DFT results

With PBEsol on HSE06 geometries, we obtain for a Hf–La defect pair (Hf_Zr–La_Zr) in m-ZrO2 (charge 0, spin 1/2, about C1 symmetry, nucleus: Zr with 7 O at 2.04 to 2.25 Å, 3.19 Å from the atom with the most spin) (remark: a lower, rearranged state exists; the isotropic part is numerically unsure by about 3 MHz; the isotropic part lacks core polarization) an a_iso(⁹¹Zr) of 4.25 MHz.
With HSE06, we obtain for a Mn substitutional on Hf (Mn_Hf) in ordered Hf0.5Zr0.5O2 [Pc, monoclinic] (polar orthorhombic phase, Hf and Zr in alternate (001) planes, charge +1, spin 2, about C1 symmetry, nucleus: Zr with 7 O at 2.02 to 2.33 Å, 3.28 Å from the atom with the most spin) (remark: hardly checked against measurements for such a metal; a state with opposed spins is lower; the ground state is unsure; the isotropic part is numerically unsure by about 3 MHz; the isotropic part lacks core polarization) an a_iso(⁹¹Zr) of -3.42 MHz.